Simulation summary

Formula, Symmetry, Case, Method, Remark, Result
Hf3Zr4TiN8, Cm, "neutral N interstitial, 48-atom cell", LDA, -, density of states within about 0.4 eV of the Fermi level 0.315 states/eV per atom
yttrium palladium arsenide Y2PdAs2, No. 186, "Pd-site Pt (Pt_Pd), 1 out of 8", r2SCAN-L, doubtful, density of states within about 0.4 eV of the Fermi level 0.203 states/eV per atom
calcium platinum copper phosphide Ca2Pt7CuP3, No. 119, -, rev-vdW-DF2, -, density of states within about 0.4 eV of the Fermi level 0.445 states/eV per atom
YPdGe2, P21/m, -, r2SCAN+SOC, -, density of states within about 0.4 eV of the Fermi level 0.321 states/eV per atom
ScTiNi4Ga2 intermetallic, No. 187, -, LAK, -, density of states within about 0.4 eV of the Fermi level 0.639 states/eV per atom
niobium telluride Nb5Te4, No. 87, "Nb-site Sc (Sc_Nb) (7-fold site), 1 out of 15", HSE, -, density of states within about 0.4 eV of the Fermi level 0.280 states/eV per atom
Mn2FePt2Ni7 intermetallic, No. 65, "neutral Mn vacancy defect (Vac_Mn), 24-atom supercell", HSE, "doubtful: the cells may be in different spin or electronic states, so their differences needn't come from the stated change", density of states within about 0.4 eV of the Fermi level 0.301 states/eV per atom; spin polarisation near the Fermi level -28.83 %; net spin moment of the cell 32.13 μB
Cu4Ag4Al intermetallic, No. 8, -, HSE12, -, density of states within about 0.4 eV of the Fermi level 0.230 states/eV per atom